Compound, System, Theory, Remark, Result
reaction CH₃CH(CH₃)OH* → CH₃CH(CH₃)O* + H* on Ru(0001) precovered with 1.3 DMBD per nm², "1.59 nm² cell, dmbd: 2,3-dimethylbutadiene", harmonic transition-state theory on rev-vdW-DF2, "this method missed its lab check on clean surfaces' barriers; may be too fast, as any rise to the separated fragments isn't counted", log10 k_fwd (s⁻¹) at 200 °C 9.2; log10 k_fwd (s⁻¹) at 300 °C 9.8; log10 k_fwd (s⁻¹) at 400 °C 10.3
CHCHCCHCHCHCCH(ads) → CHCCHCHCHCCH(ads) + CH(ads) on Rh(100), -, harmonic transition-state theory on r2SCAN+rVV10//rev-vdW-DF2, the same calculation in rev-vdW-DF2 missed its lab check on barriers, "log10 k_fwd (s⁻¹) at 200 °C 1.7; log10 k_fwd (s⁻¹) at 300 °C 3.8; log10 k_fwd (s⁻¹) at 400 °C 5.3; log10 k_b (s⁻¹ per site, unit coverages) at 300 °C -2.9"
the reaction MoO2(acac)2* + O* → MoO2(acac)* + CH3C(O)2CHC(CH3)O* on Mo(321), acac: acetylacetonate, harmonic transition-state theory on rev-vdW-DF2, "this method missed its lab check on barriers; a lower path, on which other bonds change too, may exist; the barrier may be far too high, as the path may not begin at the reactant's lowest pose; only an estimate, as no saddle converged", "base-10 logarithm of the per-site forward rate constant in s⁻¹ at 200 °C and unit coverages -12.2; base-10 logarithm of the per-site forward rate constant in s⁻¹ at 300 °C and unit coverages -7.9; base-10 logarithm of the per-site forward rate constant in s⁻¹ at 400 °C and unit coverages -4.8; log10 k_b (s⁻¹ per site, unit coverages) at 300 °C -11.3"